compound, system, theory, remark, result
reaction CH* → C* + H* on Al-terminated D023-ZrAl3(110), -, harmonic transition-state theory on r2SCAN+rVV10//rev-vdW-DF2, the same calculation in rev-vdW-DF2 missed its lab check on barriers; the surface itself rearranges, log10(kf/s⁻¹) at 200 °C -5.8; log10(kf/s⁻¹) at 300 °C -2.5; log10(kf/s⁻¹) at 400 °C -0.2; base-10 logarithm of the per-site reverse rate constant in s⁻¹ at 300 °C and unit coverages 3.8
the reaction Si3H8* → SiH3SiH2SiH2* + H* on Si-terminated CoSi2(111) precovered with 9.0 Cl per nm², 1.12 nm² cell, harmonic transition-state theory on r2SCAN+rVV10//rev-vdW-DF2, "the same calculation in rev-vdW-DF2 missed its lab check on clean surfaces' barriers; the surface itself rearranges; the layer rearranges into a higher form than its reference, and a lower one may exist; may include a further rebuilding of the surface; a lower path may have been missed", "log10(kf/s⁻¹) at 200 °C -9.8; log10(kf/s⁻¹) at 300 °C -6.0; log10(kf/s⁻¹) at 400 °C -3.4; base-10 logarithm of the per-site reverse rate constant in s⁻¹ at 300 °C and unit coverages 0.2; log10(reaction probability per collision from the gas) at 300 °C, site blocking by the layer ignored -19.5"
reaction RuO(EtCp)* → Ru(EtCp)* + O* on Ru(10-15) precovered with 11.8 O per nm², 1.35 nm² cell, harmonic transition-state theory on r2SCAN+rVV10//rev-vdW-DF2, "the same calculation in rev-vdW-DF2 missed its lab check on clean surfaces' barriers; the layer rearranges into a higher form than its reference, and a lower one may exist; the search may have missed a lower arrangement of the layer; may be too fast, as any rise to the separated fragments isn't counted", log10(kf/s⁻¹) at 200 °C 1.9; log10(kf/s⁻¹) at 300 °C 3.8; log10(kf/s⁻¹) at 400 °C 5.1
"loss of one H atom from adsorbed CH3CH2I to the Rh(111) surface, leaving CH3CHI* and H*, at a PF3 precoverage of 3.0 per nm²", 1.01 nm² cell, harmonic transition-state theory on RPBE//rev-vdW-DF2, "the barrier may be too high, as the path starts above the reactants' lowest state; only an estimate, as no saddle converged; may be too fast, as any rise to the separated fragments isn't counted; a reactant or product has no intact minimum; further bonds break past the saddle", log10(kf/s⁻¹) at 200 °C -0.5; log10(kf/s⁻¹) at 300 °C 1.8; log10(kf/s⁻¹) at 400 °C 3.4
COOH* → CO2* + H* step on a θ-CuAl2(101) slab with mixed Al/Cu termination, -, harmonic transition-state theory on RPBE//rev-vdW-DF2, -, log10(kf/s⁻¹) at 200 °C 4.7; log10(kf/s⁻¹) at 300 °C 6.1; log10(kf/s⁻¹) at 400 °C 7.2; base-10 logarithm of the per-site reverse rate constant in s⁻¹ at 300 °C and unit coverages 4.6
reaction acac* → CH3C(O)CHC(CH2)O* + H* on Al/Ru-terminated RuAl(110), acac: acetylacetonate, harmonic transition-state theory on rev-vdW-DF2, this method missed its lab check on barriers, log10(kf/s⁻¹) at 200 °C 8.9; log10(kf/s⁻¹) at 300 °C 9.6; log10(kf/s⁻¹) at 400 °C 10.1; base-10 logarithm of the per-site reverse rate constant in s⁻¹ at 300 °C and unit coverages 7.2
reaction Ir(C2H4)2(acac)* → Ir(CH3C(O)CC(CH3)O)(C2H4)2* + H* on Ir(111) precovered with 6.2 CH3 per nm², "1.61 nm² cell, acac: acetylacetonate", harmonic transition-state theory on RPBE//rev-vdW-DF2, "may be too fast, as any rise to the separated fragments isn't counted; the reactant is unbound in this method, so this means little", log10(kf/s⁻¹) at 200 °C -29.3; log10(kf/s⁻¹) at 300 °C -22.4; log10(kf/s⁻¹) at 400 °C -17.5
reaction Mo(cyclo[CCHCHCHCH])(Cp)* → Mo(Cp)* + cyclo[CCHCHCHCH]* on Mo(111), -, harmonic transition-state theory on r2SCAN+rVV10//rev-vdW-DF2, "the same calculation in rev-vdW-DF2 missed its lab check on barriers; an adsorbate's ring lies on the surface, and has nearly left its metal; the barrier may be far too high, as the path may not begin at the reactant's lowest pose", log10(kf/s⁻¹) at 200 °C 3.4; log10(kf/s⁻¹) at 300 °C 5.0; log10(kf/s⁻¹) at 400 °C 6.2
reaction TiBr4* + Al* → TiBr3* + AlBr* on Al-terminated γ-TiAl(110) precovered with 17.5 Al per nm², 1.37 nm² cell, harmonic transition-state theory on RPBE//rev-vdW-DF2, "may be too fast, as any rise to the separated fragments isn't counted", "log10 k_fwd (s⁻¹ per site, unit coverages) at 200 °C 10.1; log10 k_fwd (s⁻¹ per site, unit coverages) at 300 °C 10.6; log10 k_fwd (s⁻¹ per site, unit coverages) at 400 °C 11.0"
"surface step Ti(CH3)Cl2* → TiCl2* + CH3* on silicon/titanium-terminated C54-TiSi2(131), cell axes a < b < c", -, harmonic transition-state theory on RPBE//rev-vdW-DF2, -, log10(kf/s⁻¹) at 200 °C 6.9; log10(kf/s⁻¹) at 300 °C 7.8; log10(kf/s⁻¹) at 400 °C 8.4; base-10 logarithm of the per-site reverse rate constant in s⁻¹ at 300 °C and unit coverages 8.2
reaction Ni(CH3C(O)CHC(CH2)O)(acac)* → Ni(acac)* + CH3C(O)CHC(CH2)O* on Al-terminated NiAl(100), acac: acetylacetonate, harmonic transition-state theory on RPBE//rev-vdW-DF2, "the barrier may be far too high, as the path may not begin at the reactant's lowest pose", log10(kf/s⁻¹) at 200 °C 7.9; log10(kf/s⁻¹) at 300 °C 9.0; log10(kf/s⁻¹) at 400 °C 9.7; base-10 logarithm of the per-site reverse rate constant in s⁻¹ at 300 °C and unit coverages -1.1
the reaction Ta(CH3O)4(NH2)* → Ta(CH3OH)(CH3O)3(NH)* on N-terminated ε-TaN(10-11), -, harmonic transition-state theory on RPBE//rev-vdW-DF2, a bond is so stretched that an adsorbate may be little more than its pieces, log10(kf/s⁻¹) at 200 °C 3.6; log10(kf/s⁻¹) at 300 °C 5.1; log10(kf/s⁻¹) at 400 °C 6.2
reaction Al(N(CH3)2)(Me-amd)* → Al(Me-amd)* + N(CH3)2* on Al/Cu-terminated η2-CuAl(001) (axes b < c < a), "Me-amd: N,N'-dimethylacetamidinate", harmonic transition-state theory on RPBE//rev-vdW-DF2, "the barrier may be too low, as DFT didn't follow the whole path", log10(kf/s⁻¹) at 200 °C -2.6; log10(kf/s⁻¹) at 300 °C 0.3; log10(kf/s⁻¹) at 400 °C 2.3; base-10 logarithm of the per-site reverse rate constant in s⁻¹ at 300 °C and unit coverages 7.0
surface reaction SiH3Cl* → SiH2Cl* + H* on silicon-terminated tetragonal MoSi2(112) precovered with 9.7 CO/nm², 1.24 nm² cell, harmonic transition-state theory on optB88-vdW//rev-vdW-DF2, "the same calculation in rev-vdW-DF2 missed its lab check on clean surfaces' barriers; the surface itself rearranges; the layer rearranges into a lower form than its reference; an adsorbed state may be short-lived; the layer has a lower arrangement that the search missed; counts from the reactant's rearranged layer; the top may be too high, as its layer is in a higher form than the reactant's; may include a further rebuilding of the surface", log10(kf/s⁻¹) at 200 °C -11.1; log10(kf/s⁻¹) at 300 °C -7.1; log10(kf/s⁻¹) at 400 °C -4.3
CNH* → CN* + H* on the Al-terminated Ni2Al3(10-11) surface, -, harmonic transition-state theory on optB88-vdW//rev-vdW-DF2, the same calculation in rev-vdW-DF2 missed its lab check on barriers, log10(kf/s⁻¹) at 200 °C -0.8; log10(kf/s⁻¹) at 300 °C 1.7; log10(kf/s⁻¹) at 400 °C 3.5; base-10 logarithm of the per-site reverse rate constant in s⁻¹ at 300 °C and unit coverages -2.1